Calculated properties

formula & space group & case & theory & relative energy ΔE of the ZrBeSi structure type (RPA) [meV atom⁻¹] \\
\hline
half-Heusler NbRuSb & F-43m & - & the RPA on a second structure type (on r2SCAN's orbitals) & 282 \\
LaPtSb & F$\bar{4}$3m, no. 216 & type: ZrBeSi & the RPA on a second structure type (on r2SCAN's orbitals) & -35 \\
NaSbSr & F$\bar{4}$3m, no. 216 & type: ZrBeSi & the RPA on a second structure type (on r2SCAN's orbitals) & 15 \\